DFT results

Within HSE, a magnesium substitutional on aluminum adjacent to a sulfur substitutional on nitrogen (Mg_Al–S_N) in AlN (charge +1, spin 1/2, about Cs symmetry, nucleus: Al with 4 N at 1.86 to 1.96 Å, 1.96 Å from the atom with the most spin) is found to have a ²⁷Al quadrupolar coupling constant of 10.9 MHz, an EFG asymmetry (Vxx − Vyy)/Vzz of 0.23, a net unpaired spin inside the atomic Voronoi polyhedron of 0.003 electrons, a net s-electron spin within the atom's projector augmented-wave sphere of -0.003 electrons, a p-projected spin magnetization within the atom's PAW sphere of -0.001 electrons and a Nd↑ − Nd↓ in the atom's PAW sphere of 0.005 electrons. La on Al's site next to interstitial O in alpha-Al2O3 in R-3c (charge +2, spin 1, about C1 symmetry, nucleus: Al with 5 O at 1.78 to 2.02 Å, 2.26 Å from the atom with the most spin) was studied in PBEsol on HSE06 geometries, where its ²⁷Al quadrupolar coupling constant equals -8.51 MHz and its net unpaired spin inside the atomic Voronoi polyhedron equals -0.002 electrons.